FeIO6Rb (P312); DFT-HSE06; computed band gap: 3.14 eV
MgHfZnCd intermetallic (Pmmm); DFT-HSE06; computed band gap: 0.00 eV
zirconium gallium antimonide (Zr6GaSb2) (P-62m); DFT-HSE06; computed band gap: 0.00 eV
GdZnAsO (P4/nmm); DFT-PBEsol; computed band gap: 0.65 eV
GeIn5S2Se2 (C2/m); BEEF-vdW; computed band gap: 0.00 eV
Ba4N2FBr (C2/m); WC; computed band gap: 1.14 eV
vanadium silver sulfide (V4AgS8) (I-4m2), (001) slab, 9.6-Å-thick slab; DFT-r2SCAN; computed band gap: 0.00 eV
AlBaFSi(101) (P4/nmm), 11.5-Å-thick slab; HSE12+SOC; computed band gap: 0.42 eV
Nb3MoRu2 intermetallic (Cmmm); DFT (LDA); computed band gap: 0.00 eV
Li3PSO3 (Cm); TASK; computed band gap: 6.31 eV
Sn3GeS4Se4 (P222); mBJ; computed band gap: 2.12 eV
Ca2Pt2Cd intermetallic, slab model of the (010) surface, about 9 Å thick, with gold in place of the outermost platinum; DFT-PBEsol; computed band gap: 0.00 eV